Computed values

* 1T-Gd₂CCl₂ (P3̄m1): r²SCAN+rVV10 shifted to the HSE06 gap ordinary refractive index at 589 nm 2.39, real part of the refractive index for E ∥ c at 589 nm 2.62
* Na₃AuTe₂ (R3̄c): r²SCAN+rVV10 shifted to the HSE06 gap ordinary refractive index at 589 nm 2.23, real part of the refractive index for E ∥ c at 589 nm 2.99
* SrCrO(AsO₄) (C2/c): r²SCAN+U shifted to the HSE06 gap principal refractive index at 589 nm (axis close to the bc-plane normal) 1.86, refractive index at 589 nm for light polarized along b 1.90, index of refraction at 589 nm for light polarized 8° from the c-axis 2.03
* Rb₂BaCeS₄ (Imma): r²SCAN+rVV10 shifted to the HSE06 gap refractive index for 589 nm light polarised parallel to the a-axis 2.61, refractive index at 589 nm for light polarized along b 2.28, real part of the refractive index for E ∥ c at 589 nm 2.62
* CsKCaCl₄ (I4mm): r²SCAN+rVV10 shifted to the HSE06 gap ordinary refractive index at 589 nm 1.61, real part of the refractive index for E ∥ c at 589 nm 1.62
* MnCrVO4 (Imma): r²SCAN+U shifted to the HSE06 gap refractive index for 589 nm light polarised parallel to the a-axis 2.30, refractive index at 589 nm for light polarized along b 2.15, real part of the refractive index for E ∥ c at 589 nm 2.12
* K₂CuCoCl₆ (P1̄): r²SCAN+U shifted to the HSE06 gap n(589 nm, E ⊥ ab) 1.84, refractive index at 589 nm for light polarized at 7° to b 2.17, RI at 589 nm (vibration direction 7° from a) 2.18
* C₁₅H₉N (Fdd2): r²SCAN+rVV10 shifted to the HSE06 gap refractive index for 589 nm light polarised parallel to the a-axis 1.54, refractive index at 589 nm for light polarized along b 1.90, real part of the refractive index for E ∥ c at 589 nm 2.88
* anhydrite-type NaClO₄: r²SCAN shifted to the HSE06 gap refractive index for 589 nm light polarised parallel to the a-axis 1.56, refractive index at 589 nm for light polarized along b 1.57, real part of the refractive index for E ∥ c at 589 nm 1.55 [measured: refractive index = 1.4617 (orthorhombic, single listed value)]
* CClF₃ (Cmc2₁): r²SCAN+rVV10 shifted to the HSE06 gap refractive index for 589 nm light polarised parallel to the a-axis 1.43, refractive index at 589 nm for light polarized along b 1.55, real part of the refractive index for E ∥ c at 589 nm 1.45
* C24H18N6 (P-1): r²SCAN+rVV10 shifted to the HSE06 gap RI at 589 nm (vibration direction 16° from a) 0.95, index of refraction at 589 nm for light polarized 36° from the c-axis 2.05, refractive index at 589 nm for light polarized at 38° to b 4.17
* C₅H₄CuN₃O (Pnma): r²SCAN+rVV10 shifted to the HSE06 gap refractive index for 589 nm light polarised parallel to the a-axis 2.03, refractive index at 589 nm for light polarized along b 2.96, real part of the refractive index for E ∥ c at 589 nm 2.23